DFT results

| Crystal | Space group | Case | Method | Remark | Substitution energy [eV] |
|---|---|---|---|---|---|
| monoclinic tantalum tetratelluride (TaTe4) | #15 | Pd_Ta, 1/6 substitution | PET-OMAD-S (machine-learned potential) | - | 1.6 |
| L12 Pt3Al | - | Pb_Al, 1/8 substitution | SOGGA | - | 2.6 |
| trigonal Cd8S3Se5 | #156 | Br_Se (site 2 of 5), 1/15 substitution | HSE06 | doubtful: it includes the strain energy of another functional's geometry | 0.9 |
| orthorhombic Ir5Al | #65 | Ag_Ir (site 1 of 3), 1/30 substitution | r²SCAN | - | 1.3 |
| hexagonal Sc2Co3Si | #194 | Ge_Si, 1/6 substitution | LDA | doubtful: it includes the strain energy of another functional's geometry | 0.6 |
| rhombohedral Cd6S5Se | #146 | Zn_Cd (site 1 of 4), 1/12 substitution | r2SCAN+D4 | - | -0.3 |
| monoclinic La2Cr2C3 | #12 | Cu_Cr, 1/8 substitution | PBEsol | - | 1.4 |
| trigonal Ag4Cu3Al | #156 | Ga_Al, 1/4 substitution | MACE-MPA-0 (machine-learned potential) | - | 0.1 |